Calculated properties

With DFT-HSE06, we obtain for CuMg2AlSe4 [I-4] an atomic volume of 24.1 Å^3/atom. With DFT-PBEsol, we obtain for Ti6GaSn [P-6m2] an atomic volume of 16.6 Å^3/atom.